DFT results

reaction RuCp(CO)2* → Ru(CO)2* + (Cp)* on Ru(10-15) by harmonic transition-state theory on optB88-vdW//rev-vdW-DF2 (remark: the same calculation in rev-vdW-DF2 missed its lab check on barriers; an adsorbate's ring lies on the surface, and has nearly left its metal) -> log₁₀ of the forward rate constant kf (s⁻¹) at 200 °C 9.3, log₁₀ of the forward rate constant kf (s⁻¹) at 300 °C 9.9, log₁₀ of the forward rate constant kf (s⁻¹) at 400 °C 10.3
the reaction Pt(CO)2* → Pt(CO)* + CO* on Pt(111) by harmonic transition-state theory on optB88-vdW//rev-vdW-DF2 (remark: the same calculation in rev-vdW-DF2 missed its lab check on barriers) -> log₁₀ of the forward rate constant kf (s⁻¹) at 200 °C 11.3, log₁₀ of the forward rate constant kf (s⁻¹) at 300 °C 11.6, log₁₀ of the forward rate constant kf (s⁻¹) at 400 °C 11.8, log₁₀(k_−1/s⁻¹), reverse step, per site with θ = 1 for each reacting adsorbate, T = 300 °C 10.2
reaction Ti(C6H6)2* → Ti(cyclo[CCHCHCHCHCH])(C6H6)* + H* on Si-terminated C54-TiSi2(111) precovered with 1.7 C6H6 per nm², 1.82 nm² cell by harmonic transition-state theory on rev-vdW-DF2 (remark: this method missed its lab check on clean surfaces' barriers; the barrier may be too low, as DFT didn't follow the whole path; may be too fast, as any rise to the separated fragments isn't counted) -> log₁₀ of the forward rate constant kf (s⁻¹) at 200 °C 6.9, log₁₀ of the forward rate constant kf (s⁻¹) at 300 °C 7.8, log₁₀ of the forward rate constant kf (s⁻¹) at 400 °C 8.5
SiH3N(CH3)2(a) → SiH2N(CH3)2(a) + H(a) on Si-terminated t-WSi2(112) predosed to a coverage of 18.5 W atoms/nm², 1.24 nm² cell by harmonic transition-state theory on RPBE//rev-vdW-DF2 (remark: a pose with a barely broken bond is lower; an adsorbed state may be short-lived; it may split as it lands; the saddle has no imaginary mode on a rigid slab; the layer is metastable; may be too fast, as any rise to the separated fragments isn't counted) -> log₁₀ of the forward rate constant kf (s⁻¹) at 200 °C 11.8, log₁₀ of the forward rate constant kf (s⁻¹) at 300 °C 12.1, log₁₀ of the forward rate constant kf (s⁻¹) at 400 °C 12.2
elementary step Ni(CH2CHCH2)* + * → Ni(CH2CHCH)* + H* on Ni(111) by harmonic transition-state theory on rev-vdW-DF2 (remark: this method missed its lab check on barriers) -> log₁₀ of the forward rate constant kf (s⁻¹) at 200 °C 7.7, log₁₀ of the forward rate constant kf (s⁻¹) at 300 °C 8.5, log₁₀ of the forward rate constant kf (s⁻¹) at 400 °C 9.0, log₁₀(k_−1/s⁻¹), reverse step, per site with θ = 1 for each reacting adsorbate, T = 300 °C 7.5
the reaction CO* → C* + O* on Si-terminated NbSi2(10-12) precovered with 11.7 O per nm², 1.53 nm² cell by harmonic transition-state theory on r2SCAN+rVV10//rev-vdW-DF2 (remark: the same calculation in rev-vdW-DF2 missed its lab check on clean surfaces' barriers; the surface itself rearranges; the layer rearranges into a higher form than its reference, and a lower one may exist; the layer has a lower arrangement that the search missed; may include a further rebuilding of the surface) -> log₁₀ of the forward rate constant kf (s⁻¹) at 200 °C 10.6, log₁₀ of the forward rate constant kf (s⁻¹) at 300 °C 10.8, log₁₀ of the forward rate constant kf (s⁻¹) at 400 °C 10.9
reaction CoCp(CO)2* → CoCp(CO)* + CO* on Co/Si-terminated CoSi(100) precovered with 5.1 I per nm², 1.56 nm² cell by harmonic transition-state theory on r2SCAN+rVV10//rev-vdW-DF2 (remark: the same calculation in rev-vdW-DF2 missed its lab check on clean surfaces' barriers; the energy of spin polarization is rev-vdW-DF2's; the slab's lower magnetic state isn't used; may be too fast, as any rise to the separated fragments isn't counted) -> log₁₀ of the forward rate constant kf (s⁻¹) at 200 °C 6.6, log₁₀ of the forward rate constant kf (s⁻¹) at 300 °C 7.6, log₁₀ of the forward rate constant kf (s⁻¹) at 400 °C 8.4, log10 of the reactive sticking probability at 300 °C, assuming no blocking by the layer -6.5
reaction TaCp2(NH)* → TaCp(NH)* + (Cp)* on N-terminated ε-TaN(10-11) by harmonic transition-state theory on optB88-vdW//rev-vdW-DF2 (remark: the same calculation in rev-vdW-DF2 missed its lab check on barriers; the barrier may be far too high, as the path may not begin at the reactant's lowest pose; an earlier saddle may be higher) -> log₁₀ of the forward rate constant kf (s⁻¹) at 200 °C 8.7, log₁₀ of the forward rate constant kf (s⁻¹) at 300 °C 9.8, log₁₀ of the forward rate constant kf (s⁻¹) at 400 °C 10.5, log₁₀(k_−1/s⁻¹), reverse step, per site with θ = 1 for each reacting adsorbate, T = 300 °C 2.2
reaction Al(iPr-amd)Cl* → AlCl* + iPr-amd* on Al/Cu-terminated η2-CuAl(001) (axes b < c < a), iPr-amd: N,N'-diisopropylacetamidinate by harmonic transition-state theory on optB88-vdW//rev-vdW-DF2 (remark: the same calculation in rev-vdW-DF2 missed its lab check on barriers; DFT didn't follow the whole path) -> log₁₀ of the forward rate constant kf (s⁻¹) at 200 °C -2.0, log₁₀ of the forward rate constant kf (s⁻¹) at 300 °C 0.9, log₁₀ of the forward rate constant kf (s⁻¹) at 400 °C 2.9, log₁₀(k_−1/s⁻¹), reverse step, per site with θ = 1 for each reacting adsorbate, T = 300 °C 3.0
the reaction MoO2F2* → MoOF2* + O* on Mo(110) precovered with 23.2 B per nm², 1.12 nm² cell by harmonic transition-state theory on r2SCAN+rVV10//rev-vdW-DF2 (remark: the same calculation in rev-vdW-DF2 missed its lab check on clean surfaces' barriers; may be too fast, as any rise to the separated fragments isn't counted) -> log₁₀ of the forward rate constant kf (s⁻¹) at 200 °C 4.7, log₁₀ of the forward rate constant kf (s⁻¹) at 300 °C 6.1, log₁₀ of the forward rate constant kf (s⁻¹) at 400 °C 7.1, base-10 logarithm of the reactive sticking coefficient at 300 °C 0.0
reaction Hf(NH2)Cp2Cl2* → Hf(NH2)Cp2Cl* + Cl* on Hf/N-terminated HfN(100) by harmonic transition-state theory on RPBE//rev-vdW-DF2 (remark: an adsorbate's ring lies on the surface, and has nearly left its metal) -> log₁₀ of the forward rate constant kf (s⁻¹) at 200 °C 6.6, log₁₀ of the forward rate constant kf (s⁻¹) at 300 °C 7.7, log₁₀ of the forward rate constant kf (s⁻¹) at 400 °C 8.4
splitting of surface-bound CH3CHCH2 into surface-bound CH2CHCH2 and H on the Al/Rh-terminated (110) face of RhAl already carrying 5.9 Al(CH3) adsorbates per square nanometer, 1.01 nm² cell by harmonic transition-state theory on r2SCAN+rVV10//rev-vdW-DF2 (remark: the same calculation in rev-vdW-DF2 missed its lab check on clean surfaces' barriers; the layer rearranges into a higher form than its reference, and a lower one may exist) -> log₁₀ of the forward rate constant kf (s⁻¹) at 200 °C -14.7, log₁₀ of the forward rate constant kf (s⁻¹) at 300 °C -10.3, log₁₀ of the forward rate constant kf (s⁻¹) at 400 °C -7.2, log10 of the reactive sticking probability at 300 °C, assuming no blocking by the layer -24.0
reaction Zr(CH3CH(CH2)CH3)F3* + H* → ZrF3* + CH3CH(CH3)CH3* on Al-terminated D023-ZrAl3(110) by harmonic transition-state theory on optB88-vdW//rev-vdW-DF2 (remark: the same calculation in rev-vdW-DF2 missed its lab check on barriers) -> log10 k_fwd (s⁻¹ per site, unit coverages) at 200 °C -0.1, log10 k_fwd (s⁻¹ per site, unit coverages) at 300 °C 2.4, log10 k_fwd (s⁻¹ per site, unit coverages) at 400 °C 4.2, log₁₀(k_−1/s⁻¹), reverse step, per site with θ = 1 for each reacting adsorbate, T = 300 °C 3.9
dissociation of adsorbed C2H5 into CH3CH* and H* on Al-terminated NiAl(100) by harmonic transition-state theory on r2SCAN+rVV10//rev-vdW-DF2 (remark: the same calculation in rev-vdW-DF2 missed its lab check on barriers) -> log₁₀ of the forward rate constant kf (s⁻¹) at 200 °C -0.3, log₁₀ of the forward rate constant kf (s⁻¹) at 300 °C 2.0, log₁₀ of the forward rate constant kf (s⁻¹) at 400 °C 3.5, log₁₀(k_−1/s⁻¹), reverse step, per site with θ = 1 for each reacting adsorbate, T = 300 °C 0.5
SiH4* → SiH3* + H* on Ru/Si-terminated RuSi(110) (CsCl-type) with 14.4 Si per nm² already adsorbed, 0.97 nm² cell by harmonic transition-state theory on rev-vdW-DF2 (remark: this method missed its lab check on clean surfaces' barriers; the surface itself rearranges) -> log₁₀ of the forward rate constant kf (s⁻¹) at 200 °C 2.8, log₁₀ of the forward rate constant kf (s⁻¹) at 300 °C 4.2, log₁₀ of the forward rate constant kf (s⁻¹) at 400 °C 5.3, log₁₀(k_−1/s⁻¹), reverse step, per site with θ = 1 for each reacting adsorbate, T = 300 °C 1.2, base-10 logarithm of the reactive sticking coefficient at 300 °C -7.8
dissociation of adsorbed Ir(CH2CHCH2)(CO)3 into adsorbed Ir(CH2CCH2)(CO)3 and H on CO-precovered Ir(211) (7.7 CO per nm²), 1.82 nm² cell by harmonic transition-state theory on rev-vdW-DF2 (remark: this method missed its lab check on clean surfaces' barriers; an adsorbed state may be short-lived; it may split as it lands; may be too fast, as any rise to the separated fragments isn't counted) -> log₁₀ of the forward rate constant kf (s⁻¹) at 200 °C 13.0, log₁₀ of the forward rate constant kf (s⁻¹) at 300 °C 13.1, log₁₀ of the forward rate constant kf (s⁻¹) at 400 °C 13.1
the reaction cyclo[C(CH2CH3)(SiI2)CHCHCHCH]* → cyclo[C(CH2CH3)(SiI)CHCHCHCH]* + I* on Ni/Si-terminated NiSi(010) (axes b < a < c) by harmonic transition-state theory on optB88-vdW//rev-vdW-DF2 (remark: the same calculation in rev-vdW-DF2 missed its lab check on barriers) -> log₁₀ of the forward rate constant kf (s⁻¹) at 200 °C 9.9, log₁₀ of the forward rate constant kf (s⁻¹) at 300 °C 10.4, log₁₀ of the forward rate constant kf (s⁻¹) at 400 °C 10.7, log₁₀(k_−1/s⁻¹), reverse step, per site with θ = 1 for each reacting adsorbate, T = 300 °C 7.2
elementary step cyclo[CCHCH2CHCHCHCHCH]* + O* -> cyclo[CCCH2CHCHCHCHCH]* + OH* on the Rh(100) surface by harmonic transition-state theory on optB88-vdW//rev-vdW-DF2 (remark: the same calculation in rev-vdW-DF2 missed its lab check on barriers) -> log10 k_fwd (s⁻¹ per site, unit coverages) at 200 °C 1.4, log10 k_fwd (s⁻¹ per site, unit coverages) at 300 °C 3.3, log10 k_fwd (s⁻¹ per site, unit coverages) at 400 °C 4.7, log₁₀(k_−1/s⁻¹), reverse step, per site with θ = 1 for each reacting adsorbate, T = 300 °C 2.1
the reaction Ta(CH3)3Cl2* → Ta(CH2)(CH3)2Cl2* + H* on Al-terminated Al3Ta(110) precovered with 17.2 H per nm², 1.4 nm² cell by harmonic transition-state theory on r2SCAN+rVV10//rev-vdW-DF2 (remark: the same calculation in rev-vdW-DF2 missed its lab check on clean surfaces' barriers; the surface itself rearranges; the layer rearranges into a higher form than its reference, and a lower one may exist; the search may have missed a lower arrangement of the layer; may include a further rebuilding of the surface; a lower path may have been missed; may be too fast, as any rise to the separated fragments isn't counted) -> log₁₀ of the forward rate constant kf (s⁻¹) at 200 °C -5.6, log₁₀ of the forward rate constant kf (s⁻¹) at 300 °C -2.6, log₁₀ of the forward rate constant kf (s⁻¹) at 400 °C -0.5, log10 of the reactive sticking probability at 300 °C, assuming no blocking by the layer -13.7
cleavage of one Cl atom from adsorbed SiCl2CH3 to form SiClCH3* and Cl* on the Sc/Si termination of ScSi(010) (axes chosen so that c < a < b) by harmonic transition-state theory on RPBE//rev-vdW-DF2 (remark: no saddle was found on the path; a reactant or product has no intact minimum; further bonds break past the saddle) -> log₁₀ of the forward rate constant kf (s⁻¹) at 200 °C 12.9, log₁₀ of the forward rate constant kf (s⁻¹) at 300 °C 13.0, log₁₀ of the forward rate constant kf (s⁻¹) at 400 °C 13.1
reaction Mo(cyclo[CCHCHCHCH])(Cp)* → Mo(Cp)* + cyclo[CCHCHCHCH]* on Si-terminated Mo5Si3(110) by harmonic transition-state theory on optB88-vdW//rev-vdW-DF2 (remark: the same calculation in rev-vdW-DF2 missed its lab check on barriers) -> log₁₀ of the forward rate constant kf (s⁻¹) at 200 °C 4.0, log₁₀ of the forward rate constant kf (s⁻¹) at 300 °C 5.6, log₁₀ of the forward rate constant kf (s⁻¹) at 400 °C 6.7, log₁₀(k_−1/s⁻¹), reverse step, per site with θ = 1 for each reacting adsorbate, T = 300 °C 5.1
the reaction Ru(acac)2(CO)2* + H* → Ru(acac)(CO)2* + Hacac* on Al-terminated RuAl(100) precovered with 11.2 H per nm², 1.61 nm² cell, Hacac: acetylacetone (enol), acac: acetylacetonate by harmonic transition-state theory on r2SCAN+rVV10//rev-vdW-DF2 (remark: the same calculation in rev-vdW-DF2 missed its lab check on clean surfaces' barriers; the barrier may be too low, as DFT didn't follow the whole path; DFT didn't follow the whole path; may be too fast, as any rise to the separated fragments isn't counted) -> log10 k_fwd (s⁻¹ per site, unit coverages) at 200 °C -9.1, log10 k_fwd (s⁻¹ per site, unit coverages) at 300 °C -5.2, log10 k_fwd (s⁻¹ per site, unit coverages) at 400 °C -2.4
reaction Cu(hfac)(cod)* + H* → Cu(cod)* + Hhfac* on Al-terminated θ-CuAl2(001) precovered with 13.7 H per nm², 1.83 nm² cell, Hhfac: hexafluoroacetylacetone (enol), cod: 1,5-cyclooctadiene, hfac: hexafluoroacetylacetonate by harmonic transition-state theory on optB88-vdW//rev-vdW-DF2 (remark: the same calculation in rev-vdW-DF2 missed its lab check on clean surfaces' barriers; the surface itself rearranges; the layer rearranges into a higher form than its reference, and a lower one may exist; an adsorbed state may be short-lived; it may split as it lands; may include a further rebuilding of the surface; only an estimate, as no saddle converged; may be too fast, as any rise to the separated fragments isn't counted) -> log10 k_fwd (s⁻¹ per site, unit coverages) at 200 °C -11.4, log10 k_fwd (s⁻¹ per site, unit coverages) at 300 °C -7.1, log10 k_fwd (s⁻¹ per site, unit coverages) at 400 °C -4.1
SiH2Cl2(ads) → SiHCl2(ads) + H(ads) on Si-terminated CoSi2(111) at a Cp precoverage of 4.0 nm⁻², 1.49 nm² cell by harmonic transition-state theory on rev-vdW-DF2 (remark: this method missed its lab check on clean surfaces' barriers; the layer has a lower arrangement that the search missed; the layer rearranges into a higher form than its reference, and a lower one may exist) -> log₁₀ of the forward rate constant kf (s⁻¹) at 200 °C -1.5, log₁₀ of the forward rate constant kf (s⁻¹) at 300 °C 0.6, log₁₀ of the forward rate constant kf (s⁻¹) at 400 °C 2.1, log10 of the reactive sticking probability at 300 °C, assuming no blocking by the layer -11.6